{"formula": "Ag2GaAlSe4", "sg": "I-4", "case": "Al monovacancy (V_Al)", "xc": "r2SCAN+rVV10 with HSE06 band edges", "unpaired electrons (charge +2)": 1, "unpaired electrons (charge +1)": 0.00, "unpaired electrons (charge 0)": 1, "unpaired electrons (charge -1)": 2, "unpaired electrons (charge -2)": 1, "unpaired electrons (charge -3)": 0.00}
{"formula": "Lu(SeO3)F", "sg": "P21/m", "case": "H interstitial defect (H_i)", "xc": "r2SCAN with HSE06 band edges", "unpaired electrons (charge +1)": 0.00, "unpaired electrons (charge 0)": 1, "unpaired electrons (charge -1)": 0.00}
{"formula": "SrCa4O5", "sg": "C2/m", "case": "O interstitial (O_i)", "xc": "r2SCAN with HSE06 band edges", "unpaired electrons (charge +1)": 1, "unpaired electrons (charge 0)": 0.00, "unpaired electrons (charge -2)": 0.00}
{"formula": "Nb2Ir2GaSb", "sg": "I-42d", "case": "Sb monovacancy (V_Sb)", "xc": "r2SCAN with HSE06 band edges", "unpaired electrons (charge +1)": 0.00, "unpaired electrons (charge 0)": 1}